With HSE, we obtain for a (001)-oriented surface of PbS<sub>2</sub> (Pa-3) (10.3 Å slab) an electron affinity of 2.92 eV.

Calculations on a (11-20)-oriented surface of CaGeO<sub>3</sub> (R-3) (10.3 Å slab) with vdW-DF3-opt2 yield an electron affinity of 3.37 eV.

With GGA-PBEsol, we obtain for a (100)-oriented surface of In<sub>3</sub>Ga<sub>2</sub>P<sub>5</sub> (Imm2) (8.0 Å slab) an electron affinity of 4.13 eV.

With WC, we obtain for a (001)-oriented surface of LiYS<sub>2</sub> (I4<sub>1</sub>/amd) (11.0 Å slab) an electron affinity of 3.13 eV.

Calculations on a (001)-oriented surface of InGa<sub>2</sub>AlS<sub>6</sub> (C2/c) (9.3 Å slab) with GGA-PBEsol yield an electron affinity of 4.88 eV.

With GGA-PBEsol, we obtain for a (001)-oriented surface of NaHF<sub>2</sub> (Pnnm) (8.6 Å slab) an electron affinity of 1.37 eV.

With r²SCAN, we obtain for a 2D sheet of In<sub>2</sub>S<sub>3</sub> an electron affinity of 4.77 eV.

Calculations on a (001)-oriented surface of MgRuO<sub>4</sub> (P2/c) (5.0 Å slab) with HSE yield an electron affinity of 5.57 eV.

Calculations on a (010)-oriented surface of In<sub>4</sub>GaP<sub>4</sub>As (Imm2) (6.2 Å slab) with HISS yield an electron affinity of 4.64 eV.

With HSEsol, we obtain for a (11-20)-oriented surface of Cd<sub>4</sub>HgSe<sub>5</sub> (R3m) (8.6 Å slab) an electron affinity of 4.31 eV.

Calculations on a (010)-oriented surface of Ag<sub>2</sub>Au<sub>2</sub>AsF (Fdd2) (7.1 Å slab) with GAM yield an electron affinity of 5.00 eV.

With GGA-PBEsol, we obtain for a (110)-oriented surface of RbAgC<sub>2</sub> (P4/mmm) (18.9 Å slab) an electron affinity of 2.66 eV.

Calculations on a sheet of BiAsSe3 (R3m) (3 layers) with HISS (remark: doubtful) yield an electron affinity of 4.97 eV.

With HISS, we obtain for a slab model of the (11-20) surface of GdCuO<sub>2</sub> (film thickness ~7 Å, plane indexed on the ordered lattice, Co replacing the outermost Gd atoms) an electron affinity of 3.67 eV.

Calculations on a (11-20)-oriented surface of Y<sub>2</sub>ScN<sub>3</sub> (P-3m1) (8.4 Å slab) with HSE yield an electron affinity of 2.12 eV.

With rVV10, we obtain for a 2D sheet of GaBNP (C2/m) (1L nanosheet) an electron affinity of 3.98 eV.

With SCAN+rVV10, we obtain for the (100) surface of SrSnS2 (P21/m) (4.2 Å film) an electron affinity of 2.33 eV.

With sX-LDA, we obtain for a (010)-oriented surface of alpha-PbO2-type MgF<sub>2</sub> (8.3 Å slab) an electron affinity of 2.18 eV.

Calculations on a (11-20)-oriented surface of Ba<sub>2</sub>SnTe<sub>3</sub> (P-3m1) (11.9 Å slab) with GGA-PBEsol yield an electron affinity of 2.79 eV.

With GGA-PBEsol, we obtain for a slab model of the (10-10) surface of MgCd<sub>3</sub>Zn<sub>2</sub>S<sub>6</sub> (film thickness ca. 12 Å, Miller–Bravais indices {11-20} in the underlying hexagonal lattice) an electron affinity of 4.10 eV.

Calculations on a (100)-oriented surface of KAg<sub>2</sub>PSe<sub>4</sub> (I-42m) (13.7 Å slab) with HSE yield an electron affinity of 3.40 eV.

With rev-vdW-DF2, we obtain for a (11-20)-oriented surface of SrHSBr (P6<sub>3</sub>mc) (11.7 Å slab) an electron affinity of 2.43 eV.

With GGA-PBEsol, we obtain for a (010)-oriented surface of LiC<sub>2</sub>HO<sub>2</sub> (P-1) (14.1 Å slab) an electron affinity of 3.32 eV.

With HSEsol, we obtain for the (110) surface of Ag2PdSnF8 (P-1) (11.2 Å film) an electron affinity of 5.07 eV.

Calculations on a slab model of the (100) surface of BaZrN<sub>2</sub> (thickness ~10 Å, Pb replacing the outermost Ba atoms) with vdW-DF3-opt1 yield an electron affinity of 2.95 eV.

Calculations on the (11-20) surface of GaSiO3 (P-31m) (7.0 Å film) with HSEsol yield an electron affinity of 3.56 eV.

Calculations on the (110) surface of HfTiSe4 (Imma) (12.9 Å film) with HSE yield an electron affinity of 5.19 eV.

Calculations on the (101) surface of Cu2CoBr4 (I-42m) (14.8 Å film) with r²SCAN yield an electron affinity of 4.61 eV.

With PBEsol+D3(BJ), we obtain for a (11-20)-oriented surface of GaBAs<sub>2</sub> (P3m1) (14.6 Å slab) an electron affinity of 4.18 eV.

Calculations on a (010) film of GaAlN2 (about 8 Å thick, with B for the outermost Ga) with LDA yield an electron affinity of 4.31 eV.

With GGA-PBEsol, we obtain for the (100) surface of Na2LiPSe4 (I-4) (7.1 Å film) an electron affinity of 3.90 eV.

Calculations on a (11-20)-oriented surface of PbSnSSe (R3m) (8.4 Å slab) with LDA (remark: doubtful: the cells may differ in a second way, such as a distortion that only some of them made, so their differences needn't come from the stated change) yield an electron affinity of 3.61 eV.